First-principles data

Q: What does PBE+D3(BJ) give for InGaSe2 (space group R3m) (-1.6% biaxial strain in the (0001) plane)?
A: The lowest optical phonon at the zone centre (negative if imaginary) is 45.78 cm⁻¹.

Task: estimate the DFT-LDA result for cubic Ag2O (biaxially strained by +0.8% in the (001) plane).
Answer: lowest optical phonon at the zone centre (negative if imaginary) 29.80 cm⁻¹

Task: estimate the DFT (PBE) result for ordered Sn0.25Ge0.75 (space group P-4m2, tetragonal) (+2% biaxial strain parallel to (100), zero out-of-plane strain).
Answer: lowest optical phonon at the zone centre (negative if imaginary) 62.61 cm⁻¹

Q: What does DFT (PBEsol) give for a two-dimensional crystal of PtSe2 (at the lattice parameters of ZrSe2)?
A: The lowest optical phonon at the zone centre (negative if imaginary) is 177.3 cm⁻¹.

Q: What does GFN1-xTB (tight binding) give for AlB5As6 (space group P-62m, hexagonal)?
A: The lowest optical phonon at the zone centre (negative if imaginary) is -290.9 cm⁻¹.

Task: estimate the MACE-MPA-0 (machine-learned potential) result for WRuN (space group I-4m2, tetragonal).
Answer: lowest optical phonon at the zone centre (negative if imaginary) -333.7 cm⁻¹

Task: estimate the SevenNet-0 (machine-learned potential) result for ordered AlAs0.6Sb0.4 (space group Imm2, orthorhombic).
Answer: lowest optical phonon at the zone centre (negative if imaginary) 55.45 cm⁻¹

Q: What does DFT (r2SCAN) give for B1 AlN (+1.6% biaxial strain parallel to (111), zero out-of-plane strain)?
A: The lowest optical phonon at the zone centre (negative if imaginary) is 431.5 cm⁻¹.

Q: What does DFT (r2SCAN) give for AlB2-type ZrB2 (space group P6/mmm)?
A: The lowest optical phonon at the zone centre (negative if imaginary) is 454.5 cm⁻¹.

Q: What does PET-MAD-S 1.6 (machine-learned potential) give for ordered Sc0.5Ga0.5N (space group P4/mmm, tetragonal) (at the lattice parameters of ScInN2)?
A: The lowest optical phonon at the zone centre (negative if imaginary) is -182.2 cm⁻¹.

Q: What does PET-MAD-S 1.6 (machine-learned potential) give for Cs2CuScI6 (space group Fm-3m, cubic)?
A: The lowest optical phonon at the zone centre (negative if imaginary) is -58.72 cm⁻¹.

Task: estimate the DFT (PBE) result for white tin (Sn).
Answer: lowest optical phonon at the zone centre (negative if imaginary) 40.80 cm⁻¹

Task: estimate the revPBE result for hexagonal close-packed Ir.
Answer: lowest optical phonon at the zone centre (negative if imaginary) 116.9 cm⁻¹

Q: What does SevenNet-l3i5 (machine-learned potential) give for InGaAl2Se6 (space group R3, rhombohedral)?
A: The lowest optical phonon at the zone centre (negative if imaginary) is 29.00 cm⁻¹.

Q: What does PBE+D3(BJ) give for TiS2 (space group P-3m1, trigonal)?
A: The lowest optical phonon at the zone centre (negative if imaginary) is 169.3 cm⁻¹.

Task: estimate the SevenNet-l3i5+D3(BJ) (machine-learned potential) result for Li2SbOF5 (space group P31, trigonal).
Answer: lowest optical phonon at the zone centre (negative if imaginary) 64.06 cm⁻¹

Task: estimate the MACE-MPA-0 (machine-learned potential) result for ordered Zr0.25Ti0.75Si (space group Cmc21, orthorhombic).
Answer: lowest optical phonon at the zone centre (negative if imaginary) 119.7 cm⁻¹

Task: estimate the DFT-LDA result for In4PSb3 (space group P-4m2).
Answer: lowest optical phonon at the zone centre (negative if imaginary) 35.25 cm⁻¹

Q: What does SevenNet-0 (machine-learned potential) give for Pb2SbNbO6 (space group Amm2, orthorhombic)?
A: The lowest optical phonon at the zone centre (negative if imaginary) is -54.44 cm⁻¹.

Q: What does PET-MAD-S 1.6 (machine-learned potential) give for Cs3Na2Br5 (space group I4/mmm)?
A: The lowest optical phonon at the zone centre (negative if imaginary) is -76.08 cm⁻¹.

Q: What does PET-OMat-S (machine-learned potential) give for TlAlPAs (space group Pmm2, orthorhombic)?
A: The lowest optical phonon at the zone centre (negative if imaginary) is 58.76 cm⁻¹.

Task: estimate the MACE-MPA-0 (machine-learned potential) result for Ta2Nb5P7 (space group C2/m, monoclinic).
Answer: lowest optical phonon at the zone centre (negative if imaginary) -107.8 cm⁻¹

Q: What does DFT (r2SCAN) give for Pb3MgO4 (space group P4/mmm)?
A: The lowest optical phonon at the zone centre (negative if imaginary) is -353.3 cm⁻¹.

Task: estimate the DFT (r2SCAN) result for HfNiSn half-Heusler (-4.5% [111] uniaxial strain).
Answer: lowest optical phonon at the zone centre (negative if imaginary) 176.5 cm⁻¹

Q: What does PET-OMat-S (machine-learned potential) give for Ba2HfO4 (space group I4/mmm, tetragonal) (-2% [001] uniaxial strain)?
A: The lowest optical phonon at the zone centre (negative if imaginary) is 85.70 cm⁻¹.

Q: What does PET-OMat-S (machine-learned potential) give for HfMn3Fe3Ge6 (space group P2)?
A: The lowest optical phonon at the zone centre (negative if imaginary) is 73.87 cm⁻¹.

Q: What does DFT (PBEsol) give for Ga2AlP3 (space group P3m1, trigonal)?
A: The lowest optical phonon at the zone centre (negative if imaginary) is 70.64 cm⁻¹.

Q: What does PET-OMat-S (machine-learned potential) give for Pt12ZnAl3 (space group P4/mmm, tetragonal)?
A: The lowest optical phonon at the zone centre (negative if imaginary) is 41.67 cm⁻¹.

Task: estimate the CHGNet 0.3.0 (machine-learned potential) result for L10 NiCu (space group P4/mmm).
Answer: lowest optical phonon at the zone centre (negative if imaginary) 152.9 cm⁻¹

Q: What does PET-MAD-S 1.6 (machine-learned potential) give for ordered Si0.625Ge0.375 (space group P-43m, cubic) (at 2 gigapascals)?
A: The lowest optical phonon at the zone centre (negative if imaginary) is 108.8 cm⁻¹.

Task: estimate the PBE+D3(BJ) result for 3R-WS2 (space group R3m, rhombohedral).
Answer: lowest optical phonon at the zone centre (negative if imaginary) 295.8 cm⁻¹ and mean electronic relative permittivity 11.78
Experimentally, it has an electronic permittivity of 6.8 (3R, along c, 77 K, derived from reflectance at 0.83 um, liquid-nitrogen temperature).

Q: What does DFT (PBEsol) give for chalcopyrite ZnSnP2 (space group I-42d)?
A: The lowest optical phonon at the zone centre (negative if imaginary) is 80.23 cm⁻¹.